Computed values

CoRh₃Sb₄ in #6 by r2SCAN → resistivity times mean free path along worst axis 30.5 ×10⁻¹⁶ Ω m²